Within HSE06 on r²SCAN geometries, an O atom (bonded to 1 Ga and 2 Zn at 1.83 to 1.96 Å) (the lower in coupling of 2 such) in amorphous oxide with a metal composition of In:Ga:Zn = 1:1:4 (quenched structure 5, no defects) (remark: such values missed their lab check; a learned potential made the glass) is found to have an oxygen-17 quadrupolar coupling C_Q of 4.92 MHz.

An O atom (bonded to 3 Ga at 1.81 to 1.90 Å) in amorphous oxide with a metal composition of In:Ga:Zn = 2:3:1 (quenched structure 6, no defects) was studied in HSE06 on r²SCAN geometries (remark: such values missed their lab check; a learned potential made the glass), where its oxygen-17 quadrupolar coupling C_Q equals 6.26 MHz.

Within binary-encounter-Bethe (BEB) theory on Hartree-Fock orbitals with an ωB97M-V threshold, gaseous Mg(NH2)(NHtBu) (name: amido(tert-butylamido)magnesium) (remark: not checked against measurements) is found to have an electron-impact TICS at 8 eV of 0.0429 Å², an electron-impact TICS at 10 eV of 0.544 Å², an electron-impact TICS at 12 eV of 1.25 Å², an electron-impact TICS at 15 eV of 2.95 Å², an electron-impact TICS at 20 eV of 6.99 Å² and an electron-impact TICS at 30 eV of 12.8 Å².

Within r²SCAN+rVV10, the reaction Si-H + H2 → Si-H + H2 of one molecule with one Si-H bond in non-crystalline SiCN hydrogenated to 21 at.% H (cell formula Si46N32C26H28) (at a representative 1.49 Å Si–H bond, with the attacked Si coordinated by 1 H, 2 N and 1 C, and the leaving H by 1 Si) (remark: this method missed its lab check on reaction energies; the glass is a bond-switching model; this glass's gap and easiest reactions may be those of defects; an exchange, so it measures only a rearrangement of the glass) is found to have an energy change on reaction (starting from the free gas and the empty glass, by-product lost to the gas phase, negative if energetically favoured) of 0.00 eV.

Ni randomly substituted for Al in Ni5Al3 [No. 65] (6.2 per 100 lattice sites, i.e. 17% of the Al sublattice, ferromagnetic initialization) was studied in PBEsol, where its minimum interatomic distance r_min for Al-Al pairs equals 2.68 Å, its closest Al···Ni contact equals 2.35 Å and its minimum interatomic distance r_min for Ni-Ni pairs equals 2.36 Å.

Si_C–F_i in 4H-SiC (at the k site of the C sublattice, magnetization 1 μB (charge state +2) and 0 μB (charge state +1), metastable geometry in charge state +1) was studied in HSE06 (remark: one charge is never the lowest (negative U); the carrier changes its orbital on the way; from an extrapolated curve; such barriers missed their lab check, and real ones can be far lower), where its ΔE_b for electron capture, q = +2 (classical, from potential energy curves along the configuration coordinate) equals 0.99 eV and its E_b,p (classical, CC diagram, q = +1 before capture) equals 0.05 eV.

Within PBEsol, the noncentrosymmetric orthorhombic Pca2₁ polymorph of Hf0.5Zr0.5O2 (film constrained in plane to the (011) net of the polar phase, biaxially strained by -2%, own lowest-energy orientation, alloy modeled by one Hf16Zr16O64 SQS) (remark: not checked against measurements) is found to have a film energy relative to the polar orthorhombic phase (Pca2_1) film of 0.0 meV per formula unit.

Within HSE06, C on O's site next to Ge on Al's site in α-Al2O3 [R-3c] (in its lowest form at each charge) (remark: the supercell may bias an open shell's anisotropy; not checked against measurements) is found to have a formation energy relative to the unstrained crystal at -1.5% hydrostatic volume strain, defect charge 0 of 170 meV, a formation energy relative to the unstrained crystal at +1.5% hydrostatic volume strain, defect charge 0 of -165 meV, a strain-induced shift in formation energy under -2% in-plane biaxial strain on (001), charge state q = 0 of 393 meV, a strain-induced shift in formation energy under +2% in-plane biaxial strain on (001), charge state q = 0 of -388 meV, an E_form(ε = -1%) − E_form(ε = 0), uniaxial σ ∥ [100], q = 0, lowest-energy orientation of 53 meV and an E_form(ε = +1%) − E_form(ε = 0), uniaxial σ ∥ [100], q = 0, lowest-energy orientation of -85 meV.